Calculated properties

Formula; System; Theory; Remark; QCC C_Q for Zn-67 [MHz]
amorphous InGaZnO4 generated with a cooling rate of 270 K/ps; "Zn atom (bonded to 5 O; 2.73 Å from the defect) at interstitial H (charge +1; as a hydroxyl; nearest metals Ga at 2.3 Å, Ga at 2.7 Å, Zn at 2.7 Å, In at 2.8 Å and Zn at 3.0 Å)"; LAK on r2SCAN geometries; "such values missed their lab check; a learned potential made the glass"; 18.0